DFT (LDA) run on K2NaInI4 (P2/m), uniaxial strain ∥ [010]: -0.75% finished: theoretical direct gap Eg,dir = 2.669 eV
PBEsol+SOC run on tetragonal rutile SnO2 finished: theoretical direct gap Eg,dir = 0.997 eV [observed: band gap = 3.59 eV (rutile)]
DFT-HSE06 run on InAl2P2As (P3m1), +1.5% biaxial strain in the (10-10) plane finished: theoretical direct gap Eg,dir = 1.646 eV
GW (G0W0@r2SCAN) run on Mg2ZnO3 (I4/mmm) finished: theoretical direct gap Eg,dir = 5.778 eV
DSH run on LiYTe2 (R-3m) finished: theoretical direct gap Eg,dir = 2.994 eV
HSE06+D3(BJ) run on BiSbOS2 (P4/nmm), +3% (001) biaxial strain, out-of-plane dimension fixed finished: theoretical direct gap Eg,dir = 0.701 eV
r2SCAN+SOC run on RbLaSnBr6 (P312) finished: theoretical direct gap Eg,dir = 3.324 eV
GFN1-xTB (tight binding) run on Si2C (I-4m2) finished: theoretical direct gap Eg,dir = 0.644 eV